Simulation summary

* ZnZrI6 (R3): PET-OMat-S+D3(BJ) (machine-learned potential) lowest optical-branch frequency at the BZ center (negative for an imaginary mode) 26.54 cm-1
* rutile-type RuO2: DFT (LDA) lowest optical-branch frequency at the BZ center (negative for an imaginary mode) 173.1 cm-1
* CrMnZnAl9 (P-6m2): SevenNet-0 (machine-learned potential) lowest optical-branch frequency at the BZ center (negative for an imaginary mode) -44.65 cm-1
* CdZnSe2 (P3m1), at 2 GPa: DFT (PBEsol) lowest optical-branch frequency at the BZ center (negative for an imaginary mode) 36.24 cm-1